First-principles data

[PBE+D3(BJ)] moissanite-6H (carborundum), initial symmetry P63mc, configuration 2 (remark: doubtful: it includes the strain energy of another functional's geometry): E − E(R3m) = -0.01 meV atom⁻¹